Calculated properties

Crystal, System, Functional, Remark, +1/0 trap level above the valence band edge of 4H-SiC [eV], 0/-1 trap level above the valence band edge of 4H-SiC [eV], -1/-2 trap level above the valence band edge of 4H-SiC [eV]
interstitial C near SiO₂ on the (0001) and (000-1) faces of 4H-SiC, "6.8 Å into the 4H-SiC from interface 1, the Si face, (0001), of 4H-SiC against SiO₂, bonded to 1 C + 2 Si at charge +2, bonded to 1 C + 3 Si at charge -2", TASK, one site in one model; the same calculation in HSE06 missed its lab check, 1.44, 2.22, 2.43